## bare TiN(100) versus amorphous SiO2 with 4.1 OH per nm², initial uptake of MoCl5 after the inhibitor CF3COOH (100 Pa; a layer with a one-molecule gap in each cell wherever it stays), precursor at 10 Pa
transition-state theory on rev-vdW-DF2//r2SCAN+rVV10 (no better than guessing on published processes) results
remark: this method missed its lab check on sticking probabilities; first steps on ideal surfaces, not a film's selectivity; one patch of a glass that a learned potential made; the limits are for a further step that takes 1 s or no time; the slab has a lower form; this approach missed its lab check on selectivity; uptake on TiN(100) is rough
lower bound of log10 of the TiN(100)-to-SiO2 uptake-rate ratio at 250 °C: -10.0
lower bound of log10 of the TiN(100)-to-SiO2 uptake-rate ratio at 400 °C: -11.0
lower bound of log10 of the TiN(100)-to-SiO2 uptake-rate ratio at 550 °C: -11.6
upper limit of lg(R_TiN(100)/R_SiO2) at T = 250 °C: 1.8
upper limit of lg(R_TiN(100)/R_SiO2) at T = 400 °C: 1.6
upper limit of lg(R_TiN(100)/R_SiO2) at T = 550 °C: 1.2